We ran r²SCAN on ZrTi2C in Cmmm, No. 65 and found that its bulk modulus is 132 GPa. When Sc6Se2S3 in C2/m, No. 12 is calculated with r²SCAN, the bulk modulus is 86 GPa.